DFT results

SevenNet-l3i5 (machine-learned potential) gives Zr2TaNb2VN2 (I4mm, no. 107) a polycrystalline shear wave velocity of 2.677 km/s and a θD from elastic constants of 362.8 K.
MEAM (force field) gives MnFeCo4Ni8 (Cm, no. 8) a polycrystalline shear wave velocity of 3.100 km/s and a θD from elastic constants of 462.4 K.
EAM (force field) predicts that Co7Cu2Ag (Amm2) has a polycrystalline shear wave velocity of 2.360 km/s and a θD from elastic constants of 345.6 K.
PET-OMAD-S (machine-learned potential) predicts that Nb2VRu6Zn3 (Immm) has a polycrystalline shear wave velocity of 2.967 km/s and a θD from elastic constants of 412.1 K.
EAM (force field) gives CoNi4Al3 (Cmmm) (remark: doubtful: it relaxed to a cell whose proportions differ from the given one's by over 8%) a polycrystalline shear wave velocity of 3.208 km/s and a θD from elastic constants of 473.3 K.
PET-OMat-S (machine-learned potential) predicts that Al3B2N4P (Imm2, no. 44) has a polycrystalline shear wave velocity of 6.157 km/s and a θD from elastic constants of 948.4 K.
PET-OMat-S (machine-learned potential) gives Fe4Co8Si3Ge (Pm-3m, no. 221) a polycrystalline shear wave velocity of 2.893 km/s and a θD from elastic constants of 431.4 K.
r2SCAN meta-GGA predicts that Ta2CrWN2 (P4mm, no. 99) has a polycrystalline shear wave velocity of 3.605 km/s and a θD from elastic constants of 525.3 K.
MACE-MPA-0 (machine-learned potential) predicts that Sc8AsP3Sb4 (I4/mmm, no. 139) has a polycrystalline shear wave velocity of 3.184 km/s and a θD from elastic constants of 372.0 K.
DFT (PBEsol) gives YScCr2O8 (I-4m2, no. 119) a polycrystalline shear wave velocity of 3.452 km/s and a θD from elastic constants of 501.4 K.
MACE-MPA-0 (machine-learned potential) predicts that BaSr3O3 (R3m, no. 160) has a polycrystalline shear wave velocity of 1.839 km/s and a θD from elastic constants of 199.2 K.
PET-OMat-S (machine-learned potential) predicts that Ca2Ag4Sn3Ge (Amm2, no. 38) has a polycrystalline shear wave velocity of 1.575 km/s and a θD from elastic constants of 182.4 K.
EAM (force field) gives Co2CuAgAl4 (C222) (remark: doubtful: it relaxed to a cell whose proportions differ from the given one's by over 8%) a polycrystalline shear wave velocity of 2.774 km/s and a θD from elastic constants of 377.3 K.
r2SCAN meta-GGA predicts that Ta3V3FeIr (R3) has a polycrystalline shear wave velocity of 2.942 km/s and a θD from elastic constants of 398.4 K.
PET-MAD-S 1.6 (machine-learned potential) predicts that Cd3Hg2SeS4 (Imm2, no. 44) has a polycrystalline shear wave velocity of 1.527 km/s and a θD from elastic constants of 172.6 K.
MACE-MPA-0 (machine-learned potential) predicts that Ni6Co3Cu2Al (Immm, no. 71) has a polycrystalline shear wave velocity of 3.226 km/s and a θD from elastic constants of 478.2 K.
MACE-MPA-0 (machine-learned potential) predicts that Sr2Ag3Au3Ga8 (Immm, no. 71) has a polycrystalline shear wave velocity of 1.310 km/s and a θD from elastic constants of 158.1 K.
DFT (PBEsol) gives InGa2N2As (Imm2, no. 44) a polycrystalline shear wave velocity of 2.530 km/s and a θD from elastic constants of 336.6 K.
DFT (PBEsol) predicts that GaTaO4 (Pbcn, no. 60) has a polycrystalline shear wave velocity of 3.756 km/s and a θD from elastic constants of 568.7 K.
SevenNet-0 (machine-learned potential) gives Cu4Hg2SnPbSe8 (Imm2, no. 44) a polycrystalline shear wave velocity of 1.268 km/s and a θD from elastic constants of 144.1 K.
PET-OMat-S (machine-learned potential) predicts that Ti2Ru4Ni2Al3Si (I4mm, no. 107) has a polycrystalline shear wave velocity of 3.494 km/s and a θD from elastic constants of 488.9 K.
PET-OMat-S (machine-learned potential) predicts that AgCdGaTeSe2 (Cc, no. 9) has a polycrystalline shear wave velocity of 1.670 km/s and a θD from elastic constants of 181.4 K.
r2SCAN meta-GGA predicts that CaCu3SiGe3O12 (R-3, no. 148) has a polycrystalline shear wave velocity of 4.958 km/s and a θD from elastic constants of 783.5 K.
DFT (PBEsol) predicts that Pd5Au3 (Cmmm, no. 65) has a polycrystalline shear wave velocity of 1.805 km/s and a θD from elastic constants of 243.8 K.